DFT results

monoclinic In$_2$TiF$_6$ (010) surface [C2/m], 11.3 Å film by r²SCAN -> ionization potential 6.32 eV
rhombohedral CsTlO$_2$ (11$\bar{2}$0) surface [R$\bar{3}$m], 7.1 Å film by HSE06 -> ionization potential 4.91 eV
rhombohedral KUF$_6$ (11$\bar{2}$0) surface [R$\bar{3}$], 3.8 Å film by HISS -> ionization potential 9.88 eV
Hf$_3$PtS$_8$, neutral Pt on the Hf site (PtHf) (site 1 of 2) in a sheet, 36-atom cell by HISS -> ionization potential 7.25 eV
monoclinic ThZrTiO$_6$ (010) surface [Cm], 3.9 Å film by HSE06 -> ionization potential 7.73 eV
CdCl$_2$, atomically thin sheet by WC -> ionization potential 8.05 eV
monoclinic CuF$_3$ [C2/m], atomically thin sheet, 2 layers by HSE06+D3 -> ionization potential 11.81 eV
orthorhombic In$_3$Ga$_2$As$_3$Sb$_2$ (100) surface [Imm2], 8.6 Å film by SOGGA -> ionization potential 4.52 eV